Simulation summary

[r2SCAN+D4] indium oxide In2O3 [Pbcn] (remark: doubtful: it includes the strain energy of another functional's geometry): formation energy = -1.9 eV per atom [observed: In2O3 (Ia-3): formation enthalpy -927.4 kJ/mol (298 K)]
[PET-OMat-S (machine-learned potential)] Li2Eu intermetallic [Fd-3m]: formation energy = 0.0 eV per atom
[rVV10] Ge1 Sc2 Te4 [R3m]: formation energy = -0.8 eV per atom
[WC] As1 I1 Zn2 [R3m]: formation energy = -0.3 eV per atom
[DFT-PBE] Ge1 Si3 Zr2 [C2/m]: formation energy = -0.7 eV per atom
[DFT-PBE] indium aluminum nitride InAlN2 [P3m1] (remark: doubtful: it includes the strain energy of another functional's geometry): formation energy = -0.5 eV per atom
[vdW-DF-C09] Sc3In2N5 [R-3m] (remark: doubtful: it includes the strain energy of another functional's geometry): formation energy = -1.5 eV per atom
[DFT-r2SCAN] Ge1 Hf1 Si3 W3 [Pm] (remark: doubtful: it includes the strain energy of another functional's geometry): formation energy = -0.1 eV per atom